First-principles data

Zn$_{4}$MnSe$_{5}$ in R3m, #160
functional: DFT (r2SCAN)
average Zn vibrational frequency ω$_{av}$: 145 1/cm
average Mn vibrational frequency ω$_{av}$: 167 1/cm
average Se vibrational frequency ω$_{av}$: 157 1/cm

half-Heusler LiCdAs in F-43m, #216
functional: DFT (r2SCAN)
temperature coefficient of the band gap at 300 K: -0.25 meV/K
energy gap shift due to zero-point motion: -56 meV
band gap renormalization at 300 K: -103 meV
band gap shift ΔE$_{g}$ at 300 K relative to 0 K: -47 meV
directionally averaged high-frequency permittivity: 11.60

Ba$_{2}$Mn(BO$_{3}$)$_{2}$ in R-3m, #166, 300 K
functional: r2SCAN+U
a-axis lattice thermal conductivity of a single 100 nm grain: 1.6 W/mK
κ$_{L}$ along b in a single 100 nm grain: 1.6 W/mK
c-axis lattice thermal conductivity of a single 100 nm grain: 0.95 W/mK

beta-magnesium molybdate
functional: DFT (r2SCAN)
fixed-lattice dE_CBM/dT at 300 K: -0.58 meV/K
CBM ZPR (fixed lattice): -423 meV
conduction band edge shift at 300 K (fixed lattice): -520 meV

LaIr$_{3}$B$_{2}$ in P6/mmm, #191
functional: PBEsol+SOC
relative increase in electrical resistivity with temperature at 300 K: 0.36 % per K
ρ(77 K): 9.4 μΩ-cm
electrical resistivity ρ at 300 K of a 8 nm wire oriented along the most favourable of the three axes: 34 μΩ-cm
current-weighted electron mean free path at 300 K: 4.0 nm
Drude momentum relaxation time at 300 K: 6.5 fs
κ$_{el}$ at 300 K from the Wiedemann–Franz relation: 15 W/mK

β-hafnium molybdate in C2/c, #15, holes
functional: HSE06+SOC
300 K Seebeck coefficient when doped to 1e+18 carriers per cubic centimeter: 726 uV/K
300 K Seebeck coefficient when doped to 1e+19 carriers per cubic centimeter: 528 uV/K
300 K Seebeck coefficient when doped to 1e+20 carriers per cubic centimeter: 332 uV/K
300 K Seebeck coefficient when doped to 1e+21 carriers per cubic centimeter: 152 uV/K

Ba2SrO3 in Immm
functional: DFT (r2SCAN)
highest polar longitudinal optical phonon frequency: 433 1/cm

Cu[B(OH)$_{4}$]Cl in P4/n, #85
functional: DFT (r2SCAN)
298 K rms displacement ⟨u_c²⟩^(1/2) of oxygen atoms: 0.134 Å
root mean square atomic displacement (O, ⊥ c, 298 K): 0.091 Å
298 K rms displacement ⟨u_c²⟩^(1/2) of chlorine atoms: 0.127 Å
root mean square atomic displacement (Cl, ⊥ c, 298 K): 0.128 Å

MgCdSeS in R3m, #160, holes
functional: HSE06+SOC
max. power factor/τ (Seebeck magnitude ≥ 100 μV/K, T = 600 K): 13 ×10¹⁰ W/(m K² s)

MgZn$_{2}$WO$_{6}$ in R3, #146
functional: DFT (r2SCAN)
average Mg vibrational frequency ω$_{av}$: 315 1/cm
average Zn vibrational frequency ω$_{av}$: 169 1/cm
average W vibrational frequency ω$_{av}$: 185 1/cm
average O vibrational frequency ω$_{av}$: 454 1/cm

Sr2Si2O5(OH)2·H2O in Fdd2
functional: DFT (r2SCAN)
u$_{rms}$(Si) along a at 298 K: 0.077 Å
root-mean-square displacement of silicon atoms along b at 298 K: 0.077 Å
298 K rms displacement ⟨u_c²⟩^(1/2) of silicon atoms: 0.079 Å
u$_{rms}$(O) along a at 298 K: 0.110 Å
root-mean-square displacement of oxygen atoms along b at 298 K: 0.104 Å
298 K rms displacement ⟨u_c²⟩^(1/2) of oxygen atoms: 0.098 Å

Sr$_{10}$Si$_{10}$O in Immm, #71
functional: DFT (r2SCAN)
Drude plasma energy: 1.6 eV
square root of the mean-square Fermi velocity: 0.32 ×10⁶ m/s
N_↑(E$_{F}$) + N_↓(E$_{F}$): 0.28 per eV per atom
electron–phonon mass-enhancement parameter λ: 1.30
λ$_{tr}$: 1.11
median phonon energy weighted by α_tr²F(ω)/ω: 7.2 meV